When the reaction [C2H3O2]* + Ru(EtCp)(NC4H4) → EtCp* + [C2H3O2]Ru(NC4H4) (Ru(EtCp)(NC4H4) = (ethylcyclopentadienyl)(pyrrolyl)ruthenium) at a full inhibitor layer of acetic acid (bound by AcOH + OH* → C2H3O2* + H2O; 3.4 per nm²), less one molecule per cell, on a-SiO2 with a surface OH coverage of 4.1 per nm² (1.45 nm² cell) is calculated with r2SCAN+rVV10 (remark: not checked against measurements; from a constrained structure, not a true saddle; one patch of a glass that a learned potential made; the slab has a lower form), the transition-state energy (relative to the separated reactants) is 2.46 eV and the activation barrier (from the adsorbed state) is 3.48 eV.